First-principles data

* LaBO2F2 [C2]: HSE06 theoretical band gap E_g 7.13 eV
* YMn4Au3 [P4/mmm]: r2SCAN maximum local moment m_max 4.09 μB, magnetization 0.00 T, absolute spin polarisation at the Fermi level 0.0 %, energetic preference for ferromagnetism over the lowest-lying alternative ordering -355 meV per magnetic atom
* CsPbCo2O6 [P312]: r2SCAN+rVV10 net magnetization 0.00 μ_B/atom
* TiVN2 [R-3m]: PBE heat of formation -1.35 eV per atom
* BiMg2VO6 [Cmcm]: r2SCAN+rVV10 volumetric mass density 5.14 g cm⁻³, ΔE vs. competing phases 8 meV atom⁻¹, E_coh 5.34 eV per atom; vs measured: density 5.093 g/cm³ (single crystal, calculated from X-ray cell, single-crystal X-ray diffraction)
* ReSbO6 [Ima2]: r2SCAN volume per atom 16.9 Å3/atom
* Sr2MnO3(OH) [P21]: r2SCAN+U+rVV10 net magnetization 0.00 μ_B/atom
* LaZrSbO6 [P312]: r2SCAN theoretical band gap E_g 3.98 eV
* Hg3AlAsTe3 [R3m]: HSE06 theoretical band gap E_g 0.56 eV
* LaHBr [R-3m]: r2SCAN+rVV10 theoretical band gap E_g 0.00 eV
* brownmillerite-type Ca2Cr2O5: r2SCAN+U volumetric mass density 3.98 g cm⁻³, ΔE vs. competing phases 155 meV atom⁻¹
* LiGaGe2Se6 [Cc]: PBE net magnetization 0.00 μ_B/atom
* LaPt2Si2 [P4/nmm], spin-paired calculation: r2SCAN bulk modulus B_0 152 GPa
* Ba2P7Cl [P21/m]: r2SCAN+rVV10 theoretical band gap E_g 1.60 eV
* ZrNbTe [P4/nmm]: r2SCAN+D4 volumetric mass density 7.29 g cm⁻³, total density of states (TDOS) at E_F 0.846 per eV per atom
* Mg2CrReO6 [R3]: r2SCAN+rVV10 heat of formation -2.38 eV per atom
* Rb4Pb4Sn5 [I4mm]: HSE06 theoretical E_g^dir 1.77 eV
* Cs3V2Br9 [P63/mmc]: r2SCAN+U+rVV10 (remark: the magnetic order is undecided) net magnetization 0.29 μ_B/atom
* KCuHgS2 [I-4m2]: r2SCAN volume per atom 22.4 Å3/atom
* Ra3AsI3 [Pmmm]: r2SCAN volumetric mass density 5.26 g cm⁻³, ΔE vs. competing phases 42 meV atom⁻¹, E_coh 3.35 eV per atom
* Lu3Ni [Cmcm]: PBE volume per atom 24.2 Å3/atom
* ZrO2 (zirconium oxide) [P4/n]: r2SCAN volumetric mass density 6.23 g cm⁻³, ΔE vs. competing phases 48 meV atom⁻¹, E_coh 7.48 eV per atom; vs measured: ZrO2 (monoclinic, P21/c): density 5.65 g/cm³, cohesive energy 7.562 eV per atom (0 K)
* LaLuSe3 [Cmcm]: r2SCAN volumetric mass density 6.83 g cm⁻³, ΔE vs. competing phases -6 meV atom⁻¹, E_coh 5.41 eV per atom
* LiMnRuBr6 [P312]: r2SCAN+U+rVV10 volumetric mass density 4.73 g cm⁻³, ΔE vs. competing phases 51 meV atom⁻¹